{"formula": "tetragonal Sr₂Cu₃GaSn₄", "sg": "P-4m2", "xc": "r2SCAN", "nearest neighbours (Cu–Sn) [Å]": 2.58, "nearest neighbours (Ga–Sn) [Å]": 2.73, "nearest neighbours (Sr–Sn) [Å]": 3.42}
{"formula": "cubic Hf₆Ni₁₆Ge₇", "sg": "Fm-3m", "xc": "r2SCAN", "nearest neighbours (Ni–Ge) [Å]": 2.35, "nearest neighbours (Hf–Ni) [Å]": 2.77}
{"formula": "TiNb2Pd8", "sg": "C2/m", "xc": "r2SCAN", "nearest neighbours (Nb–Pd) [Å]": 2.67, "nearest neighbours (Ti–Pd) [Å]": 2.75}
{"formula": "orthorhombic La₂MgAl", "sg": "Imm2", "xc": "r2SCAN", "nearest neighbours (Mg–Al) [Å]": 2.81, "nearest neighbours (La–Al) [Å]": 3.35, "nearest neighbours (La–Mg) [Å]": 3.38}
{"formula": "quaternary Heusler MnCoNiSn", "xc": "r2SCAN", "nearest neighbours (Co–Sn) [Å]": 2.61, "nearest neighbours (Mn–Co) [Å]": 2.61, "nearest neighbours (Mn–Ni) [Å]": 2.61}
{"formula": "Ge3TeSe2", "sg": "P21/m", "xc": "r²SCAN+rVV10", "nearest neighbours (Ge–Se) [Å]": 2.57, "nearest neighbours (Ge–Te) [Å]": 2.74}
{"formula": "SrAu10Al2", "sg": "Fmmm", "xc": "r2SCAN", "nearest neighbours (Au–Al) [Å]": 2.66, "nearest neighbours (Au–Au) [Å]": 2.76, "nearest neighbours (Sr–Au) [Å]": 3.15}
{"formula": "orthorhombic BaAuAl₂", "sg": "Cmcm", "xc": "r2SCAN", "nearest neighbours (Au–Al) [Å]": 2.60, "nearest neighbours (Ba–Au) [Å]": 3.44}
{"formula": "cubic Rb₂TlCrF₆", "sg": "Fm-3m", "xc": "r²SCAN+U", "nearest neighbours (Cr–F) [Å]": 1.91, "nearest neighbours (Tl–F) [Å]": 2.60, "nearest neighbours (Rb–F) [Å]": 3.21}
{"formula": "monoclinic Co₅Pd", "sg": "C2/m", "xc": "r2SCAN", "nearest neighbours (Co–Co) [Å]": 2.42, "nearest neighbours (Pd–Pd) [Å]": 2.55}
{"formula": "monoclinic AgUVO₆", "sg": "P2₁/c", "xc": "r2SCAN", "nearest neighbours (V–O) [Å]": 1.61, "nearest neighbours (U–O) [Å]": 1.81, "nearest neighbours (Ag–O) [Å]": 2.25}
{"formula": "monoclinic SnIrTe", "sg": "P2₁/c", "xc": "r2SCAN", "nearest neighbours (Sn–Ir) [Å]": 2.61, "nearest neighbours (Ir–Te) [Å]": 2.69}
{"formula": "trigonal Ca₂MgAu₆", "sg": "P-3m1", "xc": "r2SCAN", "nearest neighbours (Mg–Au) [Å]": 2.65, "nearest neighbours (Ca–Au) [Å]": 3.14}
{"formula": "rhombohedral Ba₁₂SrAu₇", "sg": "R-3", "xc": "r2SCAN", "nearest neighbours (Ba–Au) [Å]": 3.23, "nearest neighbours (Sr–Au) [Å]": 3.30}
{"formula": "hexagonal SrCu₄Ga₆", "sg": "P-6m2", "xc": "r2SCAN", "nearest neighbours (Cu–Ga) [Å]": 2.49, "nearest neighbours (Sr–Ga) [Å]": 3.21}
{"formula": "tetragonal FeCoNi₆", "sg": "P4/mmm", "xc": "r2SCAN", "nearest neighbours (Co–Ni) [Å]": 2.47, "nearest neighbours (Ni–Ni) [Å]": 2.47, "nearest neighbours (Fe–Ni) [Å]": 2.48}
{"formula": "orthorhombic Mg₈NiIn₂", "sg": "Immm", "xc": "r2SCAN", "nearest neighbours (Mg–Ni) [Å]": 2.52, "nearest neighbours (Mg–In) [Å]": 3.00, "nearest neighbours (Mg–Mg) [Å]": 3.04}
{"formula": "Li2Cu(AsO4)(CO3)", "sg": "P21/m", "xc": "r2SCAN", "nearest neighbours (C–O) [Å]": 1.25, "nearest neighbours (As–O) [Å]": 1.66, "nearest neighbours (Cu–O) [Å]": 1.84, "nearest neighbours (Li–O) [Å]": 1.96}
{"formula": "rhombohedral Zr₃Rh₄Zn", "sg": "R-3m", "xc": "r2SCAN", "nearest neighbours (Zr–Rh) [Å]": 2.70, "nearest neighbours (Rh–Zn) [Å]": 2.82}
{"formula": "trigonal BaNiIrO₆", "sg": "P312", "xc": "r²SCAN+U", "nearest neighbours (Ni–O) [Å]": 1.87, "nearest neighbours (Ir–O) [Å]": 1.92, "nearest neighbours (Ba–O) [Å]": 2.65}
{"formula": "Mg8NiRh2", "sg": "C2/m", "xc": "r2SCAN", "nearest neighbours (Mg–Rh) [Å]": 2.66, "nearest neighbours (Mg–Ni) [Å]": 2.70}
{"formula": "K2TlCu3F12", "sg": "C2/m", "xc": "r2SCAN", "nearest neighbours (Cu–F) [Å]": 1.86, "nearest neighbours (Tl–F) [Å]": 2.04, "nearest neighbours (K–F) [Å]": 2.57}
{"formula": "LiV3O8", "sg": "P21/m", "xc": "r2SCAN", "nearest neighbours (V–O) [Å]": 1.60, "nearest neighbours (Li–O) [Å]": 2.05}
{"formula": "triclinic C₁₅H₁₇AgN₂O₂S", "sg": "P-1", "xc": "r²SCAN+rVV10", "nearest neighbours (C–H) [Å]": 1.08, "nearest neighbours (C–N) [Å]": 1.34, "nearest neighbours (C–C) [Å]": 1.38, "nearest neighbours (O–S) [Å]": 1.45, "nearest neighbours (Ag–N) [Å]": 2.10}